Calculations on Cs2CeO3 (space group Cmc21) with r2SCAN+rVV10 yield an enthalpy of formation of -2.57 eV/atom. With r2SCAN+U, we obtain for CeReCl7 (space group No. 131) an enthalpy of formation of -1.46 eV/atom. Calculations on YPSe3 (space group P63/m) with r2SCAN+rVV10 yield a volume of 21.1 Å³/atom. With r2SCAN+rVV10, we obtain for AlNO4 (space group No. 8) a volume of 11.4 Å³/atom. With r2SCAN meta-GGA, we obtain for the (111) surface plane of Nb12Mn3Sn (space group No. 202) a WF of 3.92 eV. With r2SCAN meta-GGA, we obtain for CuGaO3 (space group No. 11) a calculated density of 5.28 g/cm³, a decomposition energy ΔEd (compound minus competing phases) of 121 meV/atom and an E_coh per atom of 4.29 eV/atom. Calculations on the (0001) surface of Bi3Th4PaO15 (space group R3m) with r2SCAN meta-GGA yield a surface energy of 0.77 J/m2. Calculations on Ag4SeS (space group No. 4) with HSE06+D3 yield an enthalpy of formation of -0.11 eV/atom. Calculations on ZrFe5Ge (space group No. 129) with r2SCAN meta-GGA yield a volume of 13.9 Å³/atom. With r2SCAN meta-GGA, we obtain for CaAlSn5 (space group No. 164) a volume of 31.3 Å³/atom. Calculations on Ba2WS5 (space group P21/c) with r2SCAN+rVV10 yield a volume of 29.0 Å³/atom. With r2SCAN+U, we obtain for perovskite MnVO3 (space group Pnma) a magnetization M of 0.00 μ_B/atom.